Computed values

Compound, Space group, Functional, Bulk modulus [GPa]
Y12Ni6Pb, "Im-3, #204", DFT-r2SCAN, 60